T-phase (P42/nmc) HfO₂ (112) film with 8 layers of metal ions and vacuum on both sides, indexed on a 3.6 × 3.6 × 5.2 Å cell, with 3 H2O taken up on each face per 36 Å² cell by r²SCAN+rVV10 (remark: not checked against measurements; it may have no barrier to the lower form; only metastable) -> mean bond length of O bound to 3 cations (at the surface) 2.06 Å, mean Bader charge of O bound to 3 cations (at the surface) -1.31 e, mean bond length of OH bound to 1 cation (at the surface) 2.00 Å, mean Bader charge of OH bound to 1 cation (at the surface) -0.67 e, mean bond length of OH bound to 2 cations (at the surface) 2.16 Å, mean Bader charge of OH bound to 2 cations (at the surface) -0.68 e
freestanding (110)-oriented ZrO₂ thin film 8 cation layers thick, cut from the ferroelectric orthorhombic Pca2_1 phase, polar axis c, with 1 H2O taken up on each face per 37 Å² cell by r²SCAN+rVV10 (remark: not checked against measurements) -> mean bond length of O bound to 3 cations (at the surface) 2.11 Å, mean Bader charge of O bound to 3 cations (at the surface) -1.31 e, mean bond length of OH bound to 1 cation (at the surface) 2.01 Å, mean Bader charge of OH bound to 1 cation (at the surface) -0.69 e, mean bond length of OH bound to 2 cations (at the surface) 2.21 Å, mean Bader charge of OH bound to 2 cations (at the surface) -0.71 e